First-principles data

| compound | symmetry | case | functional | surface energy γ [J m-2] |
|---|---|---|---|---|
| tetragonal In2GaP3 | I-4m2 | (100) face, 6.1 Å thin film | GGA-PBE | 0.7 |